First-principles data

Compound; Space group; Case; Theory; Remark; Result
SnKCsF6; No. 149; -; r2SCAN meta-GGA; doubtful; hole mass (harmonic mean over directions) 4.039 m_e
MoLiRbO4; No. 159; -0.5% biaxial strain parallel to (0001); r2SCAN meta-GGA; doubtful; hole mass (harmonic mean over directions) 3.696 m_e
ZnSr2NSb; No. 11; -; DFT (PBEsol); -; hole mass (harmonic mean over directions) 0.180 m_e
HgSrBa2O4; No. 10; -; LDA+U; doubtful; hole mass (harmonic mean over directions) 0.857 m_e
LiHS; No. 26; -; TASK; -; hole mass (harmonic mean over directions) 1.159 m_e
CaN6; No. 11; -; DFT (PBEsol); -; hole mass (harmonic mean over directions) 3.168 m_e
TlLi2AsS4; No. 121; -; DFT (PBEsol); doubtful; hole mass (harmonic mean over directions) 0.677 m_e
C4H4O2; No. 4; at 1.5 gigapascals; HSE06+D3; doubtful: two programs disagree under rVV10; hole mass (harmonic mean over directions) 2.467 m_e
Mg3Hg2S4Se; No. 160; -; WC; -; hole mass (harmonic mean over directions) 0.274 m_e
Sr3PbO4; Pm-3m; -; LDA (VWN); -; hole mass (harmonic mean over directions) 0.165 m_e
GaI2; No. 8; -; r2SCAN+rVV10; -; hole mass (harmonic mean over directions) 1.023 m_e
monoclinic WO3; No. 14; -; HSE06 hybrid DFT; -; hole mass (harmonic mean over directions) 1.665 m_e
Zr2PbBaO6; No. 38; with the lattice vectors of BaPbTi2O6; DFT (PBEsol); -; hole mass (harmonic mean over directions) 0.773 m_e
ordered Hg0.5Mg0.5Se; No. 36; with the lattice vectors of CdMgSe2; TM; -; hole mass (harmonic mean over directions) 0.551 m_e
ordered Cd0.375Hg0.625O; No. 1; -; r2SCAN+D3(BJ); doubtful; hole mass (harmonic mean over directions) 1.466 m_e
Cs3H2F; No. 71; -; PBEsol+D3; doubtful; hole mass (harmonic mean over directions) 0.999 m_e
Bi2AuCuBa4; No. 123; -; DFT-LDA; doubtful: the gap is so narrow that the bands may be inverted; hole mass (harmonic mean over directions) 0.144 m_e
C6H8N2O2; No. 14; biaxially strained by +2.4% in the (001) plane, cell otherwise fixed; rVV10; -; "hole mass (harmonic mean over directions) 3.160 m_e; energy relative to the unstrained cell 1.092 meV/atom; mean in-plane stress, positive in tension 0.751 GPa"
Li3VO4; I-42m; -; DFT (PBEsol); doubtful; hole mass (harmonic mean over directions) 5.803 m_e
CuLaF6; No. 166; -; MS-PBEl; doubtful; hole mass (harmonic mean over directions) 1.484 m_e
SnMgLi2Te4; No. 82; -; BEEF-vdW; -; hole mass (harmonic mean over directions) 0.436 m_e
SnHgTl2S4; No. 5; -; rSCAN; -; hole mass (harmonic mean over directions) 0.606 m_e
Mo2Ba3O9; No. 166; -; DFT (PBEsol); doubtful; hole mass (harmonic mean over directions) 2.183 m_e
CSe2; No. 205; -; GLLB-SC; -; hole mass (harmonic mean over directions) 1.260 m_e
C4H6N2O4; P-1; at 3 GPa; DFT-LDA; doubtful; hole mass (harmonic mean over directions) 2.990 m_e
C18H8S4; No. 14; -; DFT-LDA; -; hole mass (harmonic mean over directions) 1.574 m_e
AlNF; No. 12; -; optB86b-vdW; -; hole mass (harmonic mean over directions) 0.406 m_e
Zn2PbMg3S6; No. 1; -; BLYP+D3(BJ); -; hole mass (harmonic mean over directions) 0.895 m_e
Pb5SnSeTe5; No. 6; -; r2SCAN meta-GGA; doubtful; hole mass (harmonic mean over directions) 0.110 m_e
S; No. 154; +1.5% biaxial strain parallel to (11-20); rev-vdW-DF2; doubtful: it relaxed to a cell whose proportions differ from the given one's by over 8%; "hole mass (harmonic mean over directions) 1.457 m_e; energy relative to the unstrained cell 2.376 meV/atom; mean in-plane stress, positive in tension 1.060 GPa"
SnY2Te4; No. 8; at 0.5 gigapascals; r2SCAN meta-GGA; -; hole mass (harmonic mean over directions) 0.824 m_e
C18H12N2S2; P-1; -; SCC-DFTB+LJ (tight binding); -; hole mass (harmonic mean over directions) 3.301 m_e